- CuGa2AsTe2 [I-4m2, No. 119]: r2SCAN+rVV10, without spin-orbit coupling, at 300 K DOS effective mass of electrons m_de 0.06 m_e, hole density-of-states effective mass 0.91 m_e
- In2AlP3 [I-4m2, No. 119]: a calculation of effective masses (r2SCAN on HSE06's structure, without spin-orbit coupling) DOS effective mass of electrons m_de 0.17 m_e, hole density-of-states effective mass 1.02 m_e, average hole effective mass 0.46 m_e, minimum CB to CB+1 separation ΔE_min around the CBM 0.34 eV, smallest principal value of the conduction-band effective mass tensor 0.14 m_e, heaviest principal electron mass 0.27 m_e
- Zr3SiO8 [I-42m, No. 121]: a calculation of effective masses (r2SCAN on HSE06's structure, without spin-orbit coupling) DOS effective mass of electrons m_de 3.26 m_e, hole density-of-states effective mass 4.78 m_e, average hole effective mass 2.74 m_e, minimum CB to CB+1 separation ΔE_min around the CBM 0.00 eV, smallest principal value of the conduction-band effective mass tensor 1.44 m_e, heaviest principal electron mass 5.17 m_e
- gallium(II) sulfide [R-3m, No. 166]: a calculation of effective masses (r2SCAN on HSE06+D3's structure, without spin-orbit coupling) DOS effective mass of electrons m_de 1.46 m_e, hole density-of-states effective mass 0.88 m_e, average hole effective mass 0.47 m_e, minimum CB to CB+1 separation ΔE_min around the CBM 0.74 eV, smallest principal value of the conduction-band effective mass tensor 0.40 m_e, heaviest principal electron mass 0.55 m_e
- SrSc2Se4 [Fd-3m, No. 227]: r2SCAN, without spin-orbit coupling, at 300 K DOS effective mass of electrons m_de 1.17 m_e, hole density-of-states effective mass 15.76 m_e
- Ca3SnTe4 [R-3m, No. 166]: r2SCAN+rVV10, without spin-orbit coupling, at 300 K DOS effective mass of electrons m_de 1.18 m_e, hole density-of-states effective mass 0.60 m_e
- InAlO3 [P63/mmc, No. 194]: r2SCAN+rVV10 DOS effective mass of electrons m_de 0.29 m_e, hole density-of-states effective mass 6.21 m_e, minimum CB to CB+1 separation ΔE_min around the CBM 1.47 eV, smallest principal value of the conduction-band effective mass tensor 0.29 m_e, heaviest principal electron mass 0.31 m_e, energy separation between the CBM and the opposite-spin conduction band edge 0.00 eV
- Sr4AsI5 [C2/m]: a calculation of effective masses (r2SCAN on HSE06's structure, without spin-orbit coupling) DOS effective mass of electrons m_de 1.37 m_e, hole density-of-states effective mass 2.41 m_e, average hole effective mass 1.29 m_e, minimum CB to CB+1 separation ΔE_min around the CBM 0.26 eV, smallest principal value of the conduction-band effective mass tensor 0.47 m_e, heaviest principal electron mass 0.79 m_e